First-principles data

Formula	Method	Result
KAuO2(010) on CdZnTe2(112) [zincblende (110)]	r2SCAN+rVV10	work of separation 0.295 J/m²; shortest distance across 2.34 Å; interface dipole -1.43 eV
MoSe2(0001) on rhombohedral GeTe(11-20)	r2SCAN+rVV10	work of separation 0.292 J/m²; shortest distance across 3.53 Å; interface dipole 0.0465 eV
Fddd Ag2SO4(011) on R-3m SrCN2(01-12)	r2SCAN+rVV10	work of separation 1.06 J/m²; shortest distance across 2.15 Å; interface dipole 1.26 eV
ErSb(100) on Ti2C(100)	r2SCAN+rVV10	work of separation 2.17 J/m²; shortest distance across 2.43 Å; contact potential 0.281 eV